DFT results

Calculations on Zr5Nb2 (I4/mmm) with DFT (r2SCAN) yield a ρλ figure of merit along the worst transport axis of 17.6 ×10⁻¹⁶ Ω m².